iridium oxide IrO2 [No. 136], argon trapped by the oxygen vacancy
functional: r2SCAN
remark: not checked against measurements
log10 of the vacancy-to-host-atom ratio at which half of the argon is trapped at 100 °C: -59.6
log10 of the vacancy-to-host-atom ratio at which half of the argon is trapped at 400 °C: -33.4
log10 of the vacancy-to-host-atom ratio at which half of the argon is trapped at 800 °C: -21.2

TiAl3 intermetallic [No. 139], argon trapped by the titanium vacancy
functional: r2SCAN
remark: not checked against measurements; the lowest interstitial has a host atom off its site, which may take a high barrier to reach; in the undisturbed crystal it would dissolve less, bind to vacancies much more strongly and perhaps move faster
log10 of the vacancy-to-host-atom ratio at which half of the argon is trapped at 100 °C: -45.7
log10 of the vacancy-to-host-atom ratio at which half of the argon is trapped at 400 °C: -25.4
log10 of the vacancy-to-host-atom ratio at which half of the argon is trapped at 800 °C: -16.0

Ru2Al3 [I4/mmm], Ar trapped at a vacancy of Ru
functional: RPBE on rescaled r2SCAN geometries
remark: not checked against measurements; the small cell strains the interstitial, raising its energy
log10 of the vacancy-to-host-atom ratio at which half of the argon is trapped at 100 °C: -67.5
log10 of the vacancy-to-host-atom ratio at which half of the argon is trapped at 400 °C: -37.8
log10 of the vacancy-to-host-atom ratio at which half of the argon is trapped at 800 °C: -24.1

hafnium nitride HfN [No. 225], argon trapped by the nitrogen vacancy
functional: PBEsol on rescaled r2SCAN geometries
remark: not checked against measurements; the small cell strains the interstitial, raising its energy
log10 of the vacancy-to-host-atom ratio at which half of the argon is trapped at 100 °C: -58.2
log10 of the vacancy-to-host-atom ratio at which half of the argon is trapped at 400 °C: -32.2
log10 of the vacancy-to-host-atom ratio at which half of the argon is trapped at 800 °C: -20.2

tungsten nitride WN [No. 221], argon trapped by the nitrogen vacancy
functional: PBEsol on rescaled r2SCAN geometries
remark: not checked against measurements; the lowest interstitial has a host atom off its site, which may take a high barrier to reach; in the undisturbed crystal it would dissolve less, bind to vacancies much more strongly and perhaps move faster; the small cell strains the interstitial, raising its energy
log10 of the vacancy-to-host-atom ratio at which half of the argon is trapped at 100 °C: -48.4
log10 of the vacancy-to-host-atom ratio at which half of the argon is trapped at 400 °C: -26.5
log10 of the vacancy-to-host-atom ratio at which half of the argon is trapped at 800 °C: -16.4